{"compound": "CoFO4S", "space_group": "#2", "system": "gap: own, wavelength: 365, period: 100, width: 30, height: 150", "method": "r2SCAN+rVV10, with independent particles", "film's refractive index n at 365 nm": 1.88, "film's extinction coefficient k at 365 nm": 0.74}